DFT results

Q: What does PBEsol ΔSCF on r2SCAN+rVV10 geometries give for a surface Cu atom (bonded to 9 Cu, and to F of the adsorbate; level with the adsorbate-free surface's top heavy atom; one of 3 alike) beside reacted ClF (split into F (on Cu) and Cl (on Cu)) on bare (111)-oriented copper surface (areal coverage of 1.14 per square nanometer) (remark: its lab check passed, but had no case like this; other products may be lower)?
A: The binding energy of the Cu 2p3/2 photoemission line (zero at the Fermi level, calibrated using one measured line) is 932.36 eV and the Cu 2p3/2 relative binding energy (substrate line set to zero) is -0.45 eV.